Calculated properties

H$_3$O⁺-promoted hydrolysis of the Si–N bond of the Si3N4 model cluster Si(NH$_2$)(OH)$_2$-NH$_2$ in water, with 3 extra explicit solvent waters and 1 molar etchant, a second alternative (associative) to the lowest-lying pathway found / DLPNO-CCSD(T)/CBS//B3LYP-D4 plus ωB97M-V/SMD solvation (remark: this method missed its lab check; ωB97M-V's Si-N barriers are far below those from measured etch rates) / largest free energy barrier at 25 °C measured from the reactants or any preceding minimum 32.9 kJ mol⁻¹
cation-anion co-doped bulk AlN in the graphite-like hexagonal phase (sheets held planar, Si replacing 2.08% of cations and C replacing 2.08% of anions), fully relaxed Al$_{47}$SiCN$_{47}$ supercell, one special quasi-random structure / r2SCAN+rVV10 / CN_eff(C) 4.6 / average bond length l$_{av}$ of C 1.927 angstrom
gas-phase ligand exchange between Nb(N(CH$_3$)$_2$)5 and BH$_3$ yielding NbH(N(CH$_3$)$_2$)4 and BH$_2$N(CH$_3$)$_2$ / transition-state theory with Eckart tunneling on ωB97M-V//ωB97X-D3(BJ) (remark: not checked against measurements; in ωB97M-V at 300 °C it's limited by collisions, so only an upper bound; overstated, as the saddle lies below the reactants) / log10(k$_∞$/cm³ molecule⁻¹ s⁻¹) at 100 °C -9.2 / log10(k$_∞$/cm³ molecule⁻¹ s⁻¹) at 200 °C -9.2 / log10(k$_∞$/cm³ molecule⁻¹ s⁻¹) at 300 °C -9.1 / log10(k$_∞$/cm³ molecule⁻¹ s⁻¹) at 400 °C -9.1
H interstitial in amorphous In-Sn-Zn-O (In:Sn:Zn = 4:1:1), Δμ = 0 relative to ½H$_2$, E$_F$ = CBM, sample 4 with 150 atoms / HSE06 (relaxed in HSE06) (remark: a learned potential made the glass; the activation energy is too high, to judge by measurements on In-Ga-Zn oxides) / sum of the lowest formation energy and the long-range migration barrier, charge +1 -0.14 eV
wurtzite GaN (P6$_3$mc, No. 186), phosphorus substituting for nitrogen neighboring phosphorus substituting for nitrogen, charge +1, spin 1/2, about Cs symmetry, nucleus: Ga with 4 N at 1.94 to 1.96 Å, 3.3 Å from the atom with the most spin, mean of 2 alike / PBEsol on HSE06 geometries (remark: this charge is never the stable one) / e²qQ/h for ⁶⁹Ga 4.97 MHz / local spin population from Voronoi analysis 0.001 electrons
H interstitial in amorphous In-Sn-O (In:Sn = 5:1), q = +1, O–H group with O–In = 2.20, 2.21, 2.31 Å and H···O = 2.47 Å to the next O / DFT-r2SCAN (remark: a learned potential made the glass; this method's wavenumbers just missed their lab check) / O-H stretching vibration wavenumber without anharmonic correction 3671 cm-1 / O-H bond length 0.971 angstrom / Bader charge of the hydrogen atom 0.59 e
HfSi(210) surface reaction SiBr$_2$I$_2$* → SiBrI$_2$* + Br* (Si-terminated slab, cell edges b < c < a) / rev-vdW-DF2 (remark: this method missed its lab check; it probably has a faster way to split) / apparent activation energy relative to the gas-phase reactant -3.06 eV
h-BN, carbon substituting for boron neighboring silicon substituting for boron, q=+1, S=1/2, approx. C1, expt. lattice / r2SCAN on HSE06 geometries / total spin population on the B atoms 0.08 electrons / total spin population on the C atoms 0.04 electrons / total spin population on the N atoms 0.31 electrons / total spin population on the Si atoms 0.57 electrons
beta-Si$_3$N$_4$, iridium substituting for silicon, charge -1, spin 1, about Cs symmetry, nucleus: Ir with 5 N at 1.94 to 2.51 Å, part of the defect and with the most spin / DD-PBE0 on HSE06 geometries (remark: transition-metal guests' couplings missed their lab check; the ground state is unsure; much of the isotropic part may be the PAW potential's error; the PAW potential made test molecules' isotropic parts too large; the orbital term is left out, and may be large; the isotropic part lacks core polarization) / A$_{iso}$(¹⁹³Ir) -69.9 MHz
isolated Sb adatom on Pd(111) at an A step (square microfacet) / RPBE (remark: the same calculation in r2SCAN+rVV10 missed its lab check on barriers; the slab's magnetism may be an artefact) / upper-terrace diffusion barrier (hopping) 0.095 eV / step-edge diffusion barrier (hopping along the step's foot) 0.487 eV / energy barrier for an adatom at the upper step edge to hop down to the lower terrace 0.787 eV / ΔE$_{ES}$ for the hopping mechanism, E$_{TS}$(descent) − E$_{TS}$(terrace) 0.789 eV / downhill exchange barrier at the step, from the upper edge 0.096 eV / saddle-point energy for step descent by exchange relative to the terrace-diffusion saddle point 0.097 eV
hydroxylated wurtzite ZnO(0001) with a bridging OH density of 5.6 × 10¹⁴ cm⁻², O atom (bonded to H and C, and to Zn of the surface; donating an H bond to O) of intact adsorbed hexafluoroacetylacetone (enol), surface concentration Γ = 0.92 nm⁻² / PBEsol ΔSCF on r2SCAN+rVV10 geometries (remark: not checked against measurements; the slab has an unscreened polarization field; a bond of the surface opens) / O 1s core-level shift (CLS) vs. O bonded to H and C in gas-phase Hhfac -4.40 eV
baddeleyite (ZrO$_2$), tantalum substituting for zirconium neighboring yttrium substituting for zirconium, charge +1, spin 1/2, about C1 symmetry, nucleus: Ta with 7 O at 1.91 to 2.23 Å, part of the defect, 3.71 Å from the atom with the most spin / r2SCAN on HSE06 geometries (remark: transition-metal guests' couplings missed their lab check; the isotropic part lacks core polarization; in a test radical the isotropic part was over 25% off the all-electron value) / A$_{dip}$(¹⁸¹Ta) (A∥ = A$_{iso}$ + 2A_dip) 0.16 MHz
monoclinic HfO2 (P21/c), Mg on Hf's site next to Mg on Hf's site, in its lowest form at each charge / DFT-HSE06 (remark: not checked against measurements) / relaxation volume ΔV$_{rel}$ of the -2 charge state, Fermi energy at the valence band edge -0.2 Å3 / relaxation volume in charge state -2 with the Fermi level at the conduction band minimum -0.3 Å3 / gradient of formation energy against tensile biaxial strain, (001) plane, charge -2, p-type limit (E$_F$ at VBM) -46 meV/% / dE_f/dε (uniaxial stress ∥ [100], tensile ε > 0, q = -2, E$_F$ = E$_{VBM}$) -94 meV/%
gaseous Ge(SH)3, name: tris(sulfanyl)germanium / binary-encounter-Bethe (BEB) theory on G0W0 levels//ωB97X-D3(BJ) (remark: this method missed its lab check) / peak electron-impact total ionization cross section (TICS) 16.8 Å²
the gas-phase protolysis WCl6 + HBr → WBrCl5 + HCl / ωB97M-V//ωB97X-D3(BJ) (remark: this method missed its lab check on transition metals' reaction enthalpies) / ΔH$_{rxn}$ at 298 K 2.9 kJ mol⁻¹ / Gibbs free energy of reaction at 100 °C and 1 bar -1.9 kJ mol⁻¹ / Gibbs free energy of reaction at 200 °C and 1 bar -3.1 kJ mol⁻¹ / Gibbs free energy of reaction at 300 °C and 1 bar -4.2 kJ mol⁻¹ / Gibbs free energy of reaction at 400 °C and 1 bar -5.3 kJ mol⁻¹
wet-etch step in which HF, with H$_3$O⁺ present, breaks the Si-Si bond of Si(OH)F-Si on an edge of a ten-atom silicon cluster terminated by H (cluster model of the (100) Si face), in aqueous solution, explicit solvation +3 H2O, 1 M etchant, components pre-bound, second alternative to the lowest path located, associative (addition first) / ωB97M-V/C-PCM//B3LYP-D4 (remark: this method missed its lab check) / largest free energy barrier at 25 °C measured from the reactants or any preceding minimum 110.4 kJ mol⁻¹
zinc-blende GaP (F$\bar{4}$3m, No. 216), antimony interstitial defect, in the lowest-energy configuration along its migration path / DFT-PBEsol (remark: a rival form or path lies close; not checked against measurements) / relaxation volume ΔV$_{rel}$ of the -1 charge state, Fermi energy at the valence band edge 34.7 Å3 / relaxation volume in charge state -1 with the Fermi level at the conduction band minimum 38.1 Å3
the reaction AlHI2* → AlI2* + H* on Al-terminated NiAl(100) / RPBE//rev-vdW-DF2 (remark: this method puts whole depositions too far uphill; an adsorbate has partly split) / reaction energy with each species adsorbed separately -0.07 eV
gaseous Sr(C5Me5), name: (pentamethylcyclopentadienyl)strontium / binary-encounter-Bethe (BEB) theory on G0W0 levels//ωB97X-D3(BJ) (remark: this method missed its lab check) / peak electron-impact total ionization cross section (TICS) 32.7 Å²
B1 MgO, cobalt substituting for magnesium, μ$_{tot}$(q = +2) = 1 μB, μ$_{tot}$(q = +1) = 0 μB / HISS (remark: the spin is unsure) / offset ΔQ of the potential energy curve minima for charge states +2 and +1 1.00 amu^½ Å / maximum atomic displacement between charge states +2 and +1 0.07 angstrom
HfSiO4 (I41/amd), P on Si's site next to a vacancy of Si, charge 0, C1 symmetry / DFT-r2SCAN / ⟨d(P–O)⟩ over 4 O neighbors of the defect P 1.539 angstrom / O–O bond length at the defect 1.325 angstrom / total spin magnetic moment 1 μ_B
diamond-cubic Ge (Fd$\bar{3}$m, No. 227), carbon-vacancy complex, at the measured lattice, charge -2, spin 1, about Cs symmetry, nucleus: Ge with 4 Ge at 2.44 to 2.48 Å, 3.55 Å from the atom with the most spin, mean of 2 alike / DFT-HSE06 / local spin population from Voronoi analysis 0.044 electrons / site-projected net spin of s character (PAW sphere) 0.005 electrons / p-orbital spin population in the atom's PAW sphere 0.026 electrons / N$_d$↑ − N$_d$↓ in the atom's PAW sphere 0.001 electrons
La$_2$Si$_2$O$_7$ (amorphous), reaction La-O + HCl → La-Cl + H-O of one molecule with one La-O bond, single 2.41 Å bond chosen for low E$_{TS}$, 7 O around the attacked La, 1 Si and 2 La around the leaving O, whose other bonds make 97° and 121° with this one / r2SCAN+rVV10 (remark: a learned potential made the glass; the molecule falls apart with no barrier; the attacked bond doesn't fully break) / calculated E$_g$(Γ) of the product cell 4.74 eV
aqueous cleavage of the Si-C bond of Si(OH)2F-CH2SiH3 (a cluster model of SiC or SiCO) by HF with H3O⁺, 3 additional explicit water molecules, 1 M preassociated etchant, alternative associative pathway, not the lowest path found / PBE0-D3(BJ)/SMD//B3LYP-D4 (remark: this method missed its lab check) / largest free energy barrier at 25 °C measured from the reactants or any preceding minimum 153.4 kJ mol⁻¹
ligand redistribution MoO$_2$Br$_2$(g) + In(CH$_3$)$_3$(g) → MoO$_2$(CH$_3$)Br(g) + In(CH$_3$)$_2$Br(g) / ωB97M-V//ωB97X-D3(BJ) (remark: not checked against measurements) / ΔH$_{rxn}$ at 298 K -56.4 kJ mol⁻¹ / Gibbs free energy of reaction at 100 °C and 1 bar -56.5 kJ mol⁻¹ / Gibbs free energy of reaction at 200 °C and 1 bar -56.9 kJ mol⁻¹ / Gibbs free energy of reaction at 300 °C and 1 bar -57.4 kJ mol⁻¹ / Gibbs free energy of reaction at 400 °C and 1 bar -57.9 kJ mol⁻¹
HfZrO4 (Pc), F on O's site next to Ga on Hf's site, polar orthorhombic phase, Hf and Zr in alternate (001) planes, charge -1, spin 1/2, on the O site with 2 Hf and 1 Zr at a mean 2.11 Å, about C1 symmetry, nucleus: Zr with 7 O at 2.01 to 2.30 Å, 3.45 Å from the atom with the most spin / r2SCAN on HSE06 geometries (remark: this charge is never the stable one; the isotropic part lacks core polarization; in a test radical the isotropic part was over 25% off the all-electron value) / axial hyperfine parameter b of ⁹¹Zr (defined by A∥ = a + 2b) -0.80 MHz
bare InP(110), adsorbed product of the step InMe3 → InMe2* + Me*, coverage 0.68 per nm² / r2SCAN on r2SCAN+rVV10 geometries (remark: the product may have lower forms) / adsorption-induced vacuum level shift ΔE$_{vac}$ (relative to the surface without adsorbate) -0.35 eV
B substituted at the Ti position in non-crystalline Ti$_{47}$N$_{33}$O$_{20}$, arithmetic mean over sites / PBEsol on r2SCAN geometries (remark: not checked against measurements; a learned potential made the glass; only 2 sites gave a value; sites were chosen for an easy hop of the host's atom) / energy barrier for hopping into an adjacent Ti vacancy 0.64 eV
Ga$_2$O$_3$ (amorphous), one Ar atom, at one cell's bottleneck, in a ring of 5 Ga and 5 O atoms, centred 1.69 Å from the nearest atom of the undisturbed glass, closest contact Ar to O 2.38 Å / PBE0-D3(BJ) on r2SCAN+rVV10 geometries (remark: not checked against measurements; a learned potential made the glass; bonds of the glass change) / activation energy for permeation, from the gas phase to the top of the easiest path through the glass 4.13 eV / migration barrier from the lowest-energy site to the highest saddle point on the most favorable path through the glass 3.02 eV
Ti2AlN (P63/mmc), C migration by the interstitial mechanism, at rest C takes a site of N and pushes that atom out, in the fastest direction, within the (001) plane / r2SCAN+rVV10 + harmonic transition-state theory on rescaled r2SCAN geometries and vibrations (remark: not checked against measurements; the lowest interstitial has a host atom off its site, which may take a high barrier to reach; in the undisturbed crystal it would dissolve less, bind to vacancies more strongly and perhaps move faster; reaching this path from the most stable site may cost more) / log10 diffusivity (m²/s, T = 100 °C) -31.2 / log10 diffusivity (m²/s, T = 400 °C) -20.2 / log10 diffusivity (m²/s, T = 800 °C) -15.1 / activation energy for diffusion from the Arrhenius slope at 400 °C 1.82 eV / common logarithm of the diffusion frequency factor D₀ in m²/s at 400 °C -6.6
α-AlF$_3$(01$\bar{1}$2), six-coordinated site, reaction Al(OH)* + F* + H2O(g) → Al(OH)2* + HF(g) at a top Al atom (originally bonded to 6 F), surface area of 1.92 nm² per cell / rev-vdW-DF2//r2SCAN+rVV10 (remark: not checked against measurements) / reaction energy of the ligand's uptake 0.11 eV
rutile cell of 16 TiO$_2$ formula units with 1 Ti replaced with In and 1 H inserted interstitially, lowest-energy configuration found, zero stress, space group P1 / DFT-PBEsol (remark: not checked against measurements; the rutile cell can't hold a distortion that may lower it) / wavenumber of the lowest-lying optic mode at the Brillouin-zone centre (49-atom cell, no LO–TO splitting) 52 cm-1 / highest optical phonon frequency at q = 0 (49-atom cell, no non-analytical correction) 3276 cm-1